Calculated properties

[r2SCAN on HSE06 geometries] beta-Si3N4, Ag_Si, charge -2, spin 1/2, about Cs symmetry, nucleus: Si with 4 N at 1.66 to 1.75 Å, 3.13 Å from the atom with the most spin (remark: the isotropic part lacks core polarization): isotropic ²⁹Si hyperfine parameter A_iso = 13.8 MHz, ²⁹Si anisotropic hyperfine parameter b (with A∥ = a + 2b) = -1.33 MHz
[r²SCAN] amorphous InGaZnO4 quenched at 270 K/ps, O atom (bonded to 2 In and 2 Zn; 3.06 Å from the defect) at an O vacancy with one H 2.7 Å away (charge -1; as H on metal; the missing O was bonded to 1 In, 1 Ga and 1 Zn; the metals nearest to the vacant site are In at 1.3 Å, Ga at 1.6 Å, Zn at 2.7 Å, In at 3.1 Å and Ga at 3.4 Å) (remark: not checked against measurements; a learned potential made the glass; metals trap two of the electrons, and in HSE06 such forms are almost never as stable as charge +1; without the cell's charged background, about 0.2 eV higher per unit of positive charge; with the core hole its sign may differ): O 1s binding energy shift in the initial-state approximation, relative to the O mean in the pristine film = 0.41 eV, initial-state ΔBE(O 1s) vs. the same atom without the defect = 0.35 eV
[r2SCAN+rVV10] 4-layer stack of MoSi2N4 in AbBcBbA CaAbAaC AbBcBbA BcCaCcB stacking, sites lettered from the bottom, anions in capitals (remark: not checked against measurements): absolute Γ-point VBM position (referenced to the vacuum above) = -5.172 eV, layer-projected weight of the valence band maximum (VBM) on layer 1 from the bottom = 6 %, layer-projected weight of the valence band maximum (VBM) on layer 2 from the bottom = 86 %, layer-projected weight of the valence band maximum (VBM) on layer 3 from the bottom = 7 %, layer-projected weight of the valence band maximum (VBM) on layer 4 from the bottom = 0.00 %, CB edge position (K point) vs. top vacuum level = -3.560 eV
[RPBE-D3//r2SCAN+rVV10] N2O adsorbed on fluorinated bixbyite In2O3(111), with 3.4 bridging F per nm², coverage 0.56 per nm², intact (remark: not checked against measurements): E_slab+ads − E_slab − E_ads,free = -0.25 eV